Simulation summary

Cu6PtRh (P4/mmm, tetragonal) by DFT (r2SCAN) → 11 component of the elastic stiffness tensor in Voigt notation 220 GPa, 12 component of the elastic stiffness tensor in Voigt notation 176 GPa, 13 component of the elastic stiffness tensor in Voigt notation 173 GPa, 33 component of the elastic stiffness tensor in Voigt notation 219 GPa, 44 component of the elastic stiffness tensor in Voigt notation 88.8 GPa, 66 component of the elastic stiffness tensor in Voigt notation 90.3 GPa
MgHf4InN2 (P-6m2) by DFT (r2SCAN) → Fermi-level density of states 0.43 per eV per atom
monazite-type BiPO4 by r2SCAN shifted to the HSE06 gap + spin-orbit coupling → static refractive index n(0) 2.05, high-frequency dielectric constant ε_∞ 4.19, refractive index n (λ = 589 nm) 2.10, optical birefringence (λ → ∞) 0.044, Δn at 589 nm 0.046, Abbe number V_d 28
Bi2KRb2Cl9 (P321, trigonal) by r2SCAN+rVV10 → D_calc 3.50 g/cc
C22H16CoN14S2 (P-1) by r2SCAN+rVV10 → bandgap pressure coefficient α_P -26.0 meV/GPa, calculated band gap volume deformation potential 0.38 eV, calculated volume deformation potential of the minimum direct band gap 0.37 eV, d ln μ/d ln V of the magnetic moment μ -0.01, B 14.7 GPa
Zn3Cu3Rh2 (Pmmm, orthorhombic) by DFT (r2SCAN) → absorption cross section per particle volume (C_abs/V) for a small sphere immersed in water, 400 to 700 nm 15 μm²/μm³, absorption cross section per particle volume (C_abs/V) for a small sphere immersed in water, 700 to 1350 nm 5.3 μm²/μm³
CeSeF (P4/nmm) by DFT (r2SCAN) → CBM effective mass 0.60 mₑ
Zn2YSi2 (I4/mmm, tetragonal) by DFT (r2SCAN) → wavelength of the reflectance dip 400 nm, R_min at the reflectivity dip 47 %
Zn2SrO3 (Immm, orthorhombic) by DFT (r2SCAN) → bandgap pressure coefficient α_P 19.0 meV/GPa, calculated band gap volume deformation potential -2.51 eV, calculated volume deformation potential of the minimum direct band gap -3.79 eV, B 132 GPa
KBaAuS2 (P2/c) by r2SCAN+rVV10 → distance to the convex hull 44 meV atom⁻¹, E_coh 4.06 eV atom⁻¹, D_calc 4.96 g/cc, formation energy per atom including spin-orbit coupling -1.434 eV atom⁻¹
Al5InSrBa4 (P-6m2, hexagonal) by DFT (r2SCAN) → ⟨q_Bader⟩(Ba) 1.04 e, ⟨q_Bader⟩(Sr) 1.25 e, ⟨q_Bader⟩(In) -2.13 e, ⟨q_Bader⟩(Al) -0.66 e
C20H10O18Sm2 (P-1, triclinic) by r2SCAN+rVV10 → heat of formation -1.04 eV atom⁻¹
Ru2MgY2 (P4/mbm, tetragonal) by DFT (r2SCAN) → mean atomic volume 21.1 Å^3/atom
Pu2LiRb3S6 (C2/m, monoclinic) by r2SCAN+rVV10 → sulfur 3p band centre (filled states only, valence band top at zero) -1.81 eV
Rh4La2P3 (I-4m2, tetragonal) by DFT (r2SCAN) → heat of formation -1.24 eV atom⁻¹
BaCuAgGe2 (I-4m2) by DFT (r2SCAN) → reflectance at 450 nm 45 %, reflectance at 550 nm 40 %, reflectance at 633 nm 44 %, reflectance at 650 nm 43 %